Calculated properties

MgSiO3 in non-crystalline form, one N2 molecule, at one cell's bottleneck, centred 1.95 Å from the nearest atom of the undisturbed glass, closest contact N to O 2.28 Å; PBE0-D3(BJ) on r2SCAN+rVV10 geometries (remark: not checked against measurements; a learned potential made the glass; bonds of the glass change; a lower path may be missing); barrier to permeation (highest point of the easiest path through the glass, relative to the free gas): 2.72 eV; barrier to diffusion (highest point of the easiest path through the glass, relative to the lowest site): 2.45 eV